Q: What does r²SCAN give for tetragonal MnCo₂AuN [P4/mmm]?
A: The volume per atom is 11.7 Å³ per atom.

Task: estimate the r²SCAN result for tetragonal ZrNbAs [I4/mmm] (remark: without LO-TO splitting).
Answer: highest optical phonon frequency at Γ 280 1/cm